Simulation summary

crystal	space group	case	functional	remark	result
ordered Hf$_{0.5}$Zr$_{0.5}$O$_{2}$	Pc, no. 7	oxygen–hafnium divacancy (V$_{\mathrm{O}}$–V$_{\mathrm{Hf}}$), an ordered alloy	r2SCAN	v_Hf–v_O(-6) may not be converged; v_Hf can rearrange into a lower defect	binding energy of the complex (energy cost of separating the pair) for (V$_{\mathrm{Hf}}$–V$_{\mathrm{O}}$)$^{6-}$ formed from V$_{\mathrm{Hf}}^{4-}$ + V$_{\mathrm{O}}^{2-}$ -0.36 eV
Cu2GaBS4	I-4	Cr on Cu's site, site 2a at 0 0 0	r²SCAN with HSE06 band edges	-	ZPL (e⁻ capture at q = +1) 2.06 eV; structural relaxation energy after a defect of charge +1 captures an electron 0.15 eV; mean phonon energy E$_{ph}$ for capture of an electron by the +1 charge state 44 meV; lower bound on the HR factor for electron capture at charge +1 3.4; classical NMP barrier (e⁻ capture, initial charge state +1) 6.08 eV; peak photon energy emitted if electron capture by the +1 charge state is radiative 1.91 eV
YCoAl$_{2}$	Cmcm, no. 63	(010) surface plane, Y-terminated, with 2 Al beneath	r2SCAN	-	WF 2.6 eV
Ba$_{x}$Ca$_{1-x}$WO$_{4}$ (x = 0.1)	I4$_{1}$/a, no. 88	statistically disordered mixed crystal	r2SCAN	-	cell volume per atom 13 Å^3/atom